{"formula": "TiSi2P2SeS", "sg": "Pnma", "xc": "r2SCAN", "volume [Å³ per atom]": 21.9}
{"formula": "CrAl3C3", "sg": "P63/mmc", "xc": "r2SCAN", "volume [Å³ per atom]": 10.7}
{"formula": "MgZnSn2As4", "sg": "I-4", "xc": "r2SCAN", "volume [Å³ per atom]": 26.5}
{"formula": "GaIr2O6", "sg": "P4_2/mnm", "xc": "r2SCAN", "volume [Å³ per atom]": 10.4}
{"formula": "Cs5Nb12O32", "sg": "P2/m", "xc": "r2SCAN", "volume [Å³ per atom]": 16.6}
{"formula": "Hf32C31", "sg": "Pm-3m", "xc": "r2SCAN", "volume [Å³ per atom]": 12.7}
{"formula": "La12CoNi9Ir2Al12", "sg": "P31m", "xc": "r2SCAN+rVV10", "volume [Å³ per atom]": 19.9}
{"formula": "MgPtGa", "sg": "F-43m", "xc": "r2SCAN", "volume [Å³ per atom]": 18.5}
{"formula": "KSiH3S", "sg": "C2/m", "xc": "HSE06", "volume [Å³ per atom]": 21.3}
{"formula": "La4Si4O13", "sg": "P-1", "xc": "LDA", "volume [Å³ per atom]": 12.9}
{"formula": "Cs2RbPd3In5", "sg": "P-6m2", "xc": "r2SCAN+rVV10", "volume [Å³ per atom]": 41.3}
{"formula": "La3Ru", "sg": "Pnma", "xc": "r2SCAN", "volume [Å³ per atom]": 31.1}
{"formula": "La3TaS7", "sg": "P6_3", "xc": "r2SCAN", "volume [Å³ per atom]": 25.3}
{"formula": "GdMg3Mo6O15N", "sg": "P3m1", "xc": "r2SCAN+U", "volume [Å³ per atom]": 11.6}
{"formula": "Zr3Ni5Pd4", "sg": "C2/m", "xc": "r2SCAN", "volume [Å³ per atom]": 14.3}
{"formula": "La2O2(SO4)", "sg": "C2/c", "xc": "r2SCAN", "volume [Å³ per atom]": 13.8}